Hg5S3SeTe [#160] was studied in CHGNet 0.3.0 (machine-learned potential), where its cell volume per atom equals 29.3 Å³ per atom. ordered AlAs0.5Sb0.5 [#160] (-0.75% biaxial strain in the (0001) plane) was studied in MACE-MPA-0 (machine-learned potential), where its strain energy per atom equals 1.097 meV atom⁻¹ and its avg. in-plane stress (+ = tension) equals -0.899 GPa. NaLiAl2S4 [#20] was studied in HSE06@PBE, where its theoretical smallest valence-to-conduction band gap at the same k-point equals 4.596 eV. anatase HfO2 was studied in GGA-PBE, where its minimum optical phonon frequency ω_min at the Γ point (imaginary modes negative) equals 114.0 cm^-1, its mean electronic dielectric constant ε∞ equals 4.080, its direction-averaged n(0) equals 2.020 and its birefringence Δn (ne − no) equals -0.022. In the lab, HfO2 (phase not stated) shows an electronic permittivity of 4 (refractive index squared) and a refractive index of 1.95 (infrared).